DFT results

| compound | space group | system | method | remark | result |
|---|---|---|---|---|---|
| monoclinic HfO2 | P21/c | Sn on Hf's site next to a vacancy of O, on the O site with 3 Hf neighbours at a mean 2.08 Å, net spin 0 μB at charge +2 and 1 μB at charge +1, in a metastable form at charge +2 | HSE06 | one charge is never the lowest (negative U); such barriers missed their lab check, and real ones can be far lower | Marcus activation energy for electron capture by the defect in charge state +2 0.19 eV |
| Si | - | point defect Hf_i, N↑ − N↓ equivalent to 2 μB at q = +2 and 3 μB at q = +1 | r²SCAN | the spin is unsure; such barriers missed their lab check, and real ones can be far lower | Marcus activation energy for electron capture by the defect in charge state +2 1.39 eV; Marcus-theory energy barrier to hole capture, initial charge +1 0.00 eV |